Computed values

1. clean (110) surface of tungsten, reaction [C3H2N2]H* + MoCl5 → [C3H2N2]MoCl4* + HCl at a full inhibitor layer of imidazole (bound by imidazole → C3H3N2* + ½ H2; 6.1 per nm²), at a gas pressure of 10 Pa, in a 1.48 nm² simulation cell: transition-state theory on optB88-vdW//r²SCAN+rVV10 (remark: not checked against measurements; each molecule is taken to wait as the bound ion; with estimated vibrations) Arrhenius activation energy of desorption of the gaseous product (400 °C) 0.44 eV, log10 of the rate constant of desorption of the gaseous product in s⁻¹ (400 °C) 12.8
2. SiO2(101) (α-cristobalite, 4.9 surface Cl/nm²), tetrakis(ethylmethylamido)hafnium adsorbed, at a gas pressure of 10 Pa, in a 1.63 nm² simulation cell: transition-state theory on HSE06-D3(BJ)//r²SCAN+rVV10 (remark: not checked against measurements) log10 of the equilibrium fractional coverage by the intact molecule, ignoring reactions (250 °C) -8.4
3. amorphous HfO2 with 6.7 OH per nm², reaction O-H* + HfCp(OMe)3 → O-Hf(C5H5)(OMe)2* + MeOH (HfCp(OMe)3 = (cyclopentadienyl)trimethoxohafnium) at a full inhibitor layer of acetic acid (bound by AcOH + OH* → C2H3O2* + H2O; 6.7 per nm²), less one molecule per cell,, 1.19 nm² cell, gas at 10 Pa: transition-state theory on r²SCAN+rVV10 (remark: not checked against measurements; a spectator ligand has slipped on or left its metal; an unconfirmed saddle; one patch of a glass that a learned potential made; other bonds change too; with estimated vibrations) log10 of the net rate per site in s⁻¹, ignoring competing reactions (150 °C) -3.6, log10 of the net rate per site in s⁻¹, ignoring competing reactions (250 °C) -4.3, log10 of the net rate per site in s⁻¹, ignoring competing reactions (350 °C) -4.8
4. pristine (100) surface of TiN, reaction LaCp3 → C15H14La* + H* (by C-H scission, on the surface's metal atoms; LaCp3 = tris(cyclopentadienyl)lanthanum), simulation cell cross-section 1.16 nm²: r²SCAN+rVV10 (remark: this method missed its lab check on barriers) activation barrier (from the adsorbed state) 1.18 eV, transition-state energy (relative to the separated reactants) -0.13 eV
5. bare Cu(111), reaction Si2Cl6 → Si2Cl5* + Cl* at a full inhibitor layer of aniline (bound by aniline → C6H6N* + ½ H2; 5.4 per nm²), less one molecule per cell,, 1.48 nm² cell: optB88-vdW//r²SCAN+rVV10 (remark: not checked against measurements; the inhibitors move aside, over an unknown barrier) reaction energy (from the separated reactants to the adsorbed products) 1.04 eV
6. bare Ru(0001), bis(cyclopentadienyl)cobalt adsorbed on a full inhibitor layer of aniline (bound by aniline → C6H6N* + ½ H2; 1.9 per nm²), 1.57 nm² cell: optB88-vdW//r²SCAN+rVV10 (remark: not checked against measurements) molecular adsorption energy (negative if bound) -1.13 eV
7. Si(100)-(2×1), with one H on each dimer atom, carrying the product of Ru(chd)(CO)3 → Ru(chd)(CO)2* + CO, H2 adsorbed, 1.18 nm² cell: transition-state theory on r²SCAN+rVV10 (remark: not checked against measurements) log10 of the prefactor of molecular desorption in s⁻¹ (250 °C) 12.4, log10 of the rate constant of molecular desorption in s⁻¹ (150 °C) 12.8, log10 of the rate constant of molecular desorption in s⁻¹ (250 °C) 12.7, log10 of the rate constant of molecular desorption in s⁻¹ (350 °C) 12.7, log10 of the rate constant of molecular desorption in s⁻¹ (450 °C) 12.6
8. bare Mo(110), reaction C3H8N* + H2 → NMe3 + H* at a full inhibitor layer of trimethylamine (bound by NMe3 → C3H8N* + ½ H2; 3.3 per nm²), 1.54 nm² cell: r²SCAN+rVV10 (remark: this method missed its lab check on layers' densities and losses) reaction energy (from the separated reactants to the adsorbed products) -0.74 eV, reaction energy (from the separated reactants to the separated products) 0.08 eV, desorption energy of the gaseous product 0.82 eV